Computed values

When the (1 1 0) face of BaZrF6 (space group Cmme) (15.8 Å slab) is calculated with HSE06 hybrid DFT, the surface energy is 0.27 J/m². When substitutional beryllium on the silicon site (site 1 of 5) in SiC (space group P3m1) (doped with 5% beryllium) is calculated with r2SCAN meta-GGA, the reflectance at 589 nm is 12.46 %, the refractive index at 589 nm is 2.079, the extinction coefficient at 589 nm is 0.141, the refractive index at 193 nm is 3.721 and the extinction coefficient at 193 nm is 1.081. When a neutral tantalum vacancy (site 2 of 2) in Ta2WMoN4 (space group P3m1) (32 atoms per supercell, pure elements as reference) is calculated with DFT (PBEsol), the defect formation energy is 1.32 eV. When the (1 0 0) face of SrPd2GaSn (space group P4/nmm) (4.6 Å slab) is calculated with r2SCAN meta-GGA, the work function is 3.46 eV.